DFT results

rev-vdW-DF2 predicts that an adlayer of SiH on Si/Ti-terminated C54-TiSi2(131) (axes a < b < c) (1.11 nm² cell) (remark: not checked against measurements) has an average formation energy per adsorbed species at 0.9 per square nanometre, relative to SiH4 and H2 in the gas phase of -1.02 eV, an average formation energy per adsorbed species at 2.7 per square nanometre, relative to SiH4 and H2 in the gas phase of -0.94 eV, an average formation energy per adsorbed species at 5.4 per square nanometre, relative to SiH4 and H2 in the gas phase of -0.73 eV, an average formation energy per adsorbed species at 8.1 per square nanometre, relative to SiH4 and H2 in the gas phase of -0.62 eV, an average formation energy per adsorbed species at 13.6 per square nanometre, relative to SiH4 and H2 in the gas phase of -0.34 eV and an average formation energy per adsorbed species at 16.3 per square nanometre, relative to SiH4 and H2 in the gas phase of -0.12 eV.
r²SCAN on HSE06 geometries predicts that the Zr_i defect in monoclinic ZrO2 (#14) (charge +1, spin 1/2, about C1 symmetry, nucleus: Zr with 7 O at 2.13 to 2.44 Å and 2 Zr at 2.57 to 2.76 Å, part of the defect and with the most spin) (remark: hardly checked against measurements for such a metal; the orbital term is left out, and may be large; the isotropic part lacks core polarization; in a test radical the isotropic part was over 25% off the all-electron value) has a ⁹¹Zr dipolar hyperfine term T (A∥ = a_iso + 2T) of -16.9 MHz.